{"compound": "monoclinic Mo₄SeTe₇", "space_group": "Pm, No. 6", "system": "uniaxial [100] strain of +1%", "method": "PBE+D3(BJ)", "longest distance from Se to its first shell of neighbours [Å]": 2.521, "mean transverse strain [%]": -0.361}
{"compound": "orthorhombic CuInSe₂ (copper indium diselenide)", "space_group": "Pmn2₁, No. 31", "method": "DFT-PBE", "longest distance from Se to its first shell of neighbours [Å]": 2.712}
{"compound": "monoclinic PdPtSe₄", "space_group": "P2₁/c, No. 14", "system": "+0.5% isotropic strain within the (001) plane", "method": "rev-vdW-DF2", "longest distance from Se to its first shell of neighbours [Å]": 2.477, "strain normal to the (001) plane [%]": -0.195}
{"compound": "monoclinic Al₄S₃Se₃", "space_group": "P2/m, No. 10", "system": "uniaxial [100] strain of +1.5%", "method": "PBE+D3(BJ)", "longest distance from Se to its first shell of neighbours [Å]": 2.730, "mean transverse strain [%]": -0.334}
{"compound": "orthorhombic S₃SeW₂", "space_group": "Pmm2, No. 25", "system": "uniaxial [001] strain of +2%", "method": "PBE+D3(BJ)", "longest distance from Se to its first shell of neighbours [Å]": 2.544, "mean transverse strain [%]": -0.334}
{"compound": "monoclinic Ge₇Se₅SnTe₃", "space_group": "Pm, No. 6", "system": "+4.5% isotropic strain within the (001) plane", "method": "rev-vdW-DF2", "longest distance from Se to its first shell of neighbours [Å]": 2.759, "strain normal to the (001) plane [%]": -2.269}
{"compound": "orthorhombic Cu₂KSe₄V", "space_group": "Ama2, No. 40", "system": "-3% isotropic strain within the (100) plane", "method": "DFT-PBE", "longest distance from Se to its first shell of neighbours [Å]": 2.428, "strain normal to the (100) plane [%]": 2.359}
{"compound": "orthorhombic tin(II) selenide", "space_group": "Pnma, No. 62", "system": "uniaxial [100] strain of +1%", "method": "rev-vdW-DF2", "longest distance from Se to its first shell of neighbours [Å]": 2.841, "mean transverse strain [%]": -0.162}
{"compound": "monoclinic O₅PdSe₂", "space_group": "C2/c, No. 15", "system": "-2% isotropic strain within the (010) plane", "method": "rev-vdW-DF2", "longest distance from Se to its first shell of neighbours [Å]": 1.819, "strain normal to the (010) plane [%]": 1.342}
{"compound": "monoclinic Cr3Se4", "space_group": "C2/m", "system": "-2% uniaxial strain along [010]", "method": "DFT-PBE", "longest distance from Se to its first shell of neighbours [Å]": 2.642, "mean transverse strain [%]": 0.561}
{"compound": "triclinic Sb₄SeTe₅", "space_group": "P1, No. 1", "system": "-0.5% isotropic strain within the (010) plane", "method": "r²SCAN+D3(BJ)", "longest distance from Se to its first shell of neighbours [Å]": 2.847, "strain normal to the (010) plane [%]": 0.355}
{"compound": "orthorhombic MoNbSe₈W₂", "space_group": "Pmm2, No. 25", "system": "uniaxial [001] strain of -3%", "method": "PBE+D3(BJ)", "longest distance from Se to its first shell of neighbours [Å]": 2.567, "mean transverse strain [%]": 0.579}